## Sr3Ag2Au3 (Cmcm)
r²SCAN results
bare intraband plasma frequency ħω_p: 2.99 eV
smallest principal value of unscreened ħω_p: 2.41 eV
position of the lowest plasmon resonance: 7.71 eV
localised surface plasmon Q factor (−ε_1/ε_2) for 633 nm light: 0.36
solar absorptance at zero transmittance: 38 %
visible light transmittance of a 10 nm film: 36 %

## MgIn8Sn2 (P4/mmm)
r²SCAN results
bare intraband plasma frequency ħω_p: 6.25 eV
smallest principal value of unscreened ħω_p: 5.83 eV
position of the lowest plasmon resonance: 11.41 eV
localised surface plasmon Q factor (−ε_1/ε_2) for 633 nm light: 1.8
solar absorptance at zero transmittance: 13 %
visible light transmittance of a 10 nm film: 13 %

## Sc2OsIr (Fm-3m)
r²SCAN results
bare intraband plasma frequency ħω_p: 7.10 eV
position of the lowest plasmon resonance: 12.63 eV
localised surface plasmon Q factor (−ε_1/ε_2) for 633 nm light: 0.01
solar absorptance at zero transmittance: 42 %
visible light transmittance of a 10 nm film: 32 %
⟨ε_2^inter⟩ (800–2500 nm): 4.1

## Mg6Cu16Si7-type Ta6Ni16Ge7
r²SCAN results
bare intraband plasma frequency ħω_p: 1.81 eV
position of the lowest plasmon resonance: 19.71 eV
localised surface plasmon Q factor (−ε_1/ε_2) for 633 nm light: 0.02
solar absorptance at zero transmittance: 43 %
visible light transmittance of a 10 nm film: 21 %
⟨ε_2^inter⟩ (800–2500 nm): 43